Calculated properties

SevenNet-l3i5 (machine-learned potential) gives Cu4Rh [I4/m] a lowest ω_opt(Γ) (< 0 if imaginary) of 122.8 cm^-1.
PBEsol predicts that BeHg3S4 [P-43m] has a lowest ω_opt(Γ) (< 0 if imaginary) of 26.19 cm^-1.
LDA gives CS2 (carbon disulphide) [P4_2/mnm] a lowest ω_opt(Γ) (< 0 if imaginary) of 54.85 cm^-1.
r2SCAN predicts that Co6Li2CdSi3 [Cmmm] has a lowest ω_opt(Γ) (< 0 if imaginary) of 127.6 cm^-1.
HSEsol gives Sr2AuAl [Amm2] a lowest ω_opt(Γ) (< 0 if imaginary) of 52.49 cm^-1.
PBEsol predicts that Rb2AuBi [Cmcm] has a lowest ω_opt(Γ) (< 0 if imaginary) of 22.22 cm^-1.
SevenNet-l3i5 (machine-learned potential) gives AgCo4NiGa2 [R-3m] a lowest ω_opt(Γ) (< 0 if imaginary) of 67.67 cm^-1.
MACE-MPA-0 (machine-learned potential) predicts that ordered Mg0.25Hg0.5Zn0.25Te [R3m] has a lowest ω_opt(Γ) (< 0 if imaginary) of 12.89 cm^-1.
PET-MAD-S 1.6 (machine-learned potential) gives Ba4SiF4 [C2/m] a lowest ω_opt(Γ) (< 0 if imaginary) of 44.45 cm^-1.
MACE-MPA-0+D3(BJ) (machine-learned potential) gives ScInO3 [Pmn2_1] a lowest ω_opt(Γ) (< 0 if imaginary) of 41.56 cm^-1.
PET-OMat-S (machine-learned potential) predicts that YPt2Si [P6_3/mmc] has a lowest ω_opt(Γ) (< 0 if imaginary) of 63.98 cm^-1.
HSE06 predicts that HfTa [Pm-3m] (-2.25% biaxial strain in the (001) plane, other dimensions held) has a lowest ω_opt(Γ) (< 0 if imaginary) of 144.0 cm^-1.
MACE-MPA-0 (machine-learned potential) gives ZrSn3S7Se [R3m] a lowest ω_opt(Γ) (< 0 if imaginary) of 52.20 cm^-1.
PBEsol predicts that Pt2NiGa [P4/mmm] has a lowest ω_opt(Γ) (< 0 if imaginary) of 74.51 cm^-1.
SevenNet-0 (machine-learned potential) predicts that NbFeAs [P-62m] (remark: not the ground state) has a lowest ω_opt(Γ) (< 0 if imaginary) of 74.97 cm^-1.
r2SCAN gives Ba3Pd2P4 [C2/m] a lowest ω_opt(Γ) (< 0 if imaginary) of -122.0 cm^-1.
PET-OMat-S (machine-learned potential) gives ZrFe2In5 [I4/mmm] a lowest ω_opt(Γ) (< 0 if imaginary) of -25.21 cm^-1.
PBEsol predicts that LaInH6 [R-3m] has a lowest ω_opt(Γ) (< 0 if imaginary) of 111.4 cm^-1.
MACE-MPA-0 (machine-learned potential) predicts that CoRu2Ni3GeSi5 [P4mm] has a lowest ω_opt(Γ) (< 0 if imaginary) of 65.92 cm^-1.
MACE-MPA-0 (machine-learned potential) gives Co6Pd2Sn3Sb [Pmm2] a lowest ω_opt(Γ) (< 0 if imaginary) of 38.82 cm^-1.
SevenNet-l3i5 (machine-learned potential) predicts that Na2HgSnSe4 [I-42m] has a lowest ω_opt(Γ) (< 0 if imaginary) of -28.51 cm^-1.
PET-MAD-S 1.6 (machine-learned potential) predicts that Cs2SnClBr5 [I4mm] has a lowest ω_opt(Γ) (< 0 if imaginary) of 31.97 cm^-1.
PET-MAD-S 1.6 (machine-learned potential) predicts that GaBPAs [R3m] (+2.4% biaxial strain in the (0001) plane) has a lowest ω_opt(Γ) (< 0 if imaginary) of 104.7 cm^-1.
PET-MAD-S 1.6+D3(BJ) (machine-learned potential) gives C14H14N4O6 [P-1] a lowest ω_opt(Γ) (< 0 if imaginary) of 48.65 cm^-1.
LDA gives Ca2CdO2I2 [C2/m] a lowest ω_opt(Γ) (< 0 if imaginary) of 61.97 cm^-1.
SevenNet-l3i5 (machine-learned potential) predicts that V3NbRu2 [P4/mmm] has a lowest ω_opt(Γ) (< 0 if imaginary) of 81.27 cm^-1.
MACE-MPA-0 (machine-learned potential) predicts that Nb8Rh [I4/mmm] has a lowest ω_opt(Γ) (< 0 if imaginary) of 100.7 cm^-1.
PBEsol gives Zr2MoSi2 [C2/m] a lowest ω_opt(Γ) (< 0 if imaginary) of 110.6 cm^-1.
SevenNet-l3i5 (machine-learned potential) predicts that Al7As3Bi4 [R3m] has a lowest ω_opt(Γ) (< 0 if imaginary) of 20.22 cm^-1.
PBEsol predicts that BeCd6Te7 [R3] has a lowest ω_opt(Γ) (< 0 if imaginary) of 38.68 cm^-1.
PET-OMat-S (machine-learned potential) gives MoFe2Ge [Ama2] a lowest ω_opt(Γ) (< 0 if imaginary) of 106.2 cm^-1.
r2SCAN gives Ta4RhSn [I422] a lowest ω_opt(Γ) (< 0 if imaginary) of 48.45 cm^-1.